Calculated properties

| crystal | functional | internuclear separation of the reacting Nb–N bond in the first reactant [angstrom] | Nb–N Mayer bond order in the first reactant (reacting bond) | Hirshfeld partial charge on the Nb atom of the first reactant [e] | bond distance d(H–I) (reactant 2, reacting bond) [angstrom] | H–I Mayer bond order in the second reactant (reacting bond) |
|---|---|---|---|---|---|---|
| gas-phase protolysis Nb((CH3)3CN)(N(CH3)2)3 + HI → Nb((CH3)3CN)(N(CH3)2)2I + HN(CH3)2 | ωB97X-D3(BJ) | 2.00 | 0.85 | 0.78 | 1.61 | 0.99 |